Calculated properties

According to r²SCAN, Na23Nb8O32 (sodium niobium oxide) (P1) (remark: the magnetic order is undecided) has a largest atomic moment of 0.56 μB, a magnetisation of 0.02 T and a lead of parallel spins over the best other order of 0.0 meV per magnetic atom. At the the study of adsorption in HSE06 (starting from r2SCAN's structures) level, Ag2Mn(CO3)2(0001) surface (R-3) (slab: large) shows an adsorption energy of CO by HSE06 of -0.56 eV. According to r2SCAN+rVV10, SbO(AsO4) (P2_12_12_1) has a density-of-states mass of the electrons of 0.43 mₑ, a density-of-states mass of the holes of 12.57 mₑ, an electrons' least distance to the next band, among the states near their edge of 1.69 eV, an electron mass in the lightest direction of 0.40 mₑ, an electron mass in the heaviest direction of 0.48 mₑ and a distance from the electrons' edge to the other spin's of 0.00 eV. At the r²SCAN level, the (210) surface of CaMgPd (Pnma) shows a surface energy of 0.83 J/m2. At the r2SCAN+U level, CoVO4 (cobalt vanadium oxide) (Imma) shows a shear modulus of 108 GPa and a Young's modulus of 272 GPa. According to r2SCAN+U, Fe16SnSi15O48 (P1) has a density of 4.18 g/cm³ and an energy above competing phases of 20 meV/atom. At the HSE level, ordered inverse spinel zinc orthostannate (P4_122) shows a computed least direct gap of 3.28 eV, a computed band gap with spin-orbit coupling of 3.28 eV, a density of 6.40 g/cm³ and an energy above competing phases of 8 meV/atom. Experiment gives Zn2SnO4 (spinel, Fd-3m) a density of 6.393 g/cm³ (X-ray density). According to r²SCAN, Ta3SiC2 (P6_3/mmc) has an elongation of the equilibrium shape of 1.39, a flatness of the equilibrium shape of 1, a share of the equilibrium shape on its main form of face of 48 %, a mean surface energy of the equilibrium shape of 2.00 J/m², a formation energy of a 5 nm particle of -0.372 eV per atom and a sphericity of the equilibrium shape of 0.92. At the r²SCAN level, Y4Rh3Pt9 intermetallic (I4/mmm) shows a bulk modulus of 184 GPa. At the r2SCANh level, BaMg6Al6Ti2O20 (R-3) shows a computed band gap of 5.13 eV. According to r²SCAN, HfSi5N8 (C2/m) has a shear modulus of 107 GPa and a Young's modulus of 279 GPa. According to r2SCAN+rVV10, Li3In3GeTe4Se4 (P-4) has a computed least direct gap of 2.06 eV. At the r2SCAN+rVV10 level, antiperovskite La3SnC shows a bulk modulus of 67 GPa. According to r2SCAN+rVV10, Hg2Zn5Al2Se6S4 (P-4m2) has a magnetic moment of 0.00 μB/atom. According to r2SCAN+rVV10, CaMg3In2 intermetallic (C2/m) has an elongation of the equilibrium shape of 1.03, a flatness of the equilibrium shape of 1.13, a mean surface energy of the equilibrium shape of 0.84 J/m², a formation energy of a 5 nm particle of -0.102 eV per atom and a sphericity of the equilibrium shape of 0.97. According to r2SCAN+rVV10, La5Sn3Se (P63/mcm) has a shear modulus of 34 GPa and a Young's modulus of 85 GPa.